First-principles data

compound & case & theory & remark & closest H-O separation at the solute atom [Å] & Bader partial charge of the H impurity atom [e] & Voronoi cell volume of the H solute [Å³] \\
\hline
hydrogen at the coincidence-lattice interface of rhodium (111) with the oxygen-terminated (0001) face of α-quartz SiO$_{2}$ & lowest-energy site, one solute atom per 0.81 nm², 13:4 surface unit cell match, twist angle 13.9°, SiO$_{2}$ strain -1.5% and -1.5% & DFT-r2SCAN & an idealized interface, with no sites tried inside the SiO2 & 1.02 & 0.67 & 10.3 \\